crystal	space group	case	theory	remark	result
BiGaTeO6	P312	(0001)-oriented surface	band alignment (HSE06, as a correction to r2SCAN)	-	HSE06 electron injection barrier from cubic SiC 2.16 eV; hole barrier height Φh from cubic-phase SiC (HSE06) -0.76 eV; lowest carrier injection barrier from cubic-phase SiC calculated with HSE06 for the lowest-energy facet -0.76 eV
InTaO4	C2/c	(010)-oriented surface	band alignment (HSE06, as a correction to r2SCAN)	-	HSE06 electron injection barrier from cubic SiC 0.14 eV; hole barrier height Φh from cubic-phase SiC (HSE06) 2.23 eV; lowest carrier injection barrier from cubic-phase SiC calculated with HSE06 for the lowest-energy facet 0.14 eV
trirutile-type MgTa2O6	-	(110)-oriented surface	band alignment (HSE06, as a correction to r2SCAN)	-	HSE06 electron injection barrier from cubic SiC 0.15 eV; hole barrier height Φh from cubic-phase SiC (HSE06) 2.07 eV; lowest carrier injection barrier from cubic-phase SiC calculated with HSE06 for the lowest-energy facet 0.15 eV
Lu2MoO6	C2/c	(42-1) surface, atoms: as cut, against: SiC	band alignment (HSE06, as a correction to r2SCAN)	-	HSE06 electron injection barrier from cubic SiC 0.58 eV; hole barrier height Φh from cubic-phase SiC (HSE06) 0.64 eV; limiting injection barrier from cubic SiC (HSE06) 0.58 eV
Ca5Ge3O11	P-1	(01-1)-oriented surface	band alignment (HSE06, as a correction to r2SCAN)	-	HSE06 electron injection barrier from cubic SiC 2.93 eV; hole barrier height Φh from cubic-phase SiC (HSE06) 0.03 eV; lowest carrier injection barrier from cubic-phase SiC calculated with HSE06 for the lowest-energy facet 0.03 eV
PuNbO4	C2/c	(010)-oriented surface	band alignment (HSE06, as a correction to r2SCAN)	-	HSE06 electron injection barrier from cubic SiC 1.04 eV; hole barrier height Φh from cubic-phase SiC (HSE06) -0.63 eV; lowest carrier injection barrier from cubic-phase SiC calculated with HSE06 for the lowest-energy facet -0.63 eV
CaAl2O4	P21	(10-1) surface, against: SiC	band alignment (HSE06, as a correction to r2SCAN)	-	HSE06 electron injection barrier from cubic SiC 1.84 eV; hole barrier height Φh from cubic-phase SiC (HSE06) 1.95 eV; lowest carrier injection barrier from cubic-phase SiC calculated with HSE06 for the lowest-energy facet 1.84 eV
ordered In0.5GaAl0.5O3	C2/c	(110)-oriented surface	band alignment (HSE06, as a correction to r2SCAN)	about 0.4 eV less on a face of like energy	HSE06 electron injection barrier from cubic SiC 0.26 eV; lowest carrier injection barrier from cubic-phase SiC calculated with HSE06 for the lowest-energy facet 0.26 eV
MgNb2O6	Pbcn	(010)-oriented surface	band alignment (HSE06, as a correction to r2SCAN)	about 0.7 eV more on a face of like energy	HSE06 electron injection barrier from cubic SiC 1.13 eV
M-type YTaO4	-	(010)-oriented surface, atoms: as cut, against: SiC	band alignment (HSE06, as a correction to r2SCAN)	-	HSE06 electron injection barrier from cubic SiC 1.55 eV; hole barrier height Φh from cubic-phase SiC (HSE06) 1.93 eV; limiting injection barrier from cubic SiC (HSE06) 1.55 eV
calcite-type InBO3	-	(10-14)-oriented surface	band alignment (HSE06, as a correction to r2SCAN)	-	HSE06 electron injection barrier from cubic SiC 0.59 eV; hole barrier height Φh from cubic-phase SiC (HSE06) 1.89 eV; lowest carrier injection barrier from cubic-phase SiC calculated with HSE06 for the lowest-energy facet 0.59 eV